Calculated properties

crystal; space group; case; lab value; method; result
Ta2Nb5WC2N6; No. 107; -; -; PET-OMAD-S (machine-learned potential); volume per atom 10.6 Å^3/atom
CaAl2Ga2O7; No. 2; -; -; MACE-MPA-0+D3(BJ) (machine-learned potential); "VRH shear modulus G 39.66 GPa; Young's modulus (Voigt–Reuss–Hill average) 105.6 GPa; ω_max(Γ) of the simulation cell 843.0 cm^-1; enthalpy of mixing ΔH_mix from the C2/c end members CaGa4O7 and CaAl4O7 3.639 meV/atom; ν_VRH 0.332; polycrystalline longitudinal sound velocity 6.581 km/s"
rutile titanium dioxide(100) slab; -; 7.0 Å film; TiO2 (rutile, P42/mnm): electron affinity = 4 eV; WC; electron affinity χ 5.58 eV
ordered Ga2Sn0.5Si0.5O5; No. 38; -; -; PBEsol; "unit-cell edge length a 9.842 Å; b-axis length 3.637 Å; cell length c 9.825 Å"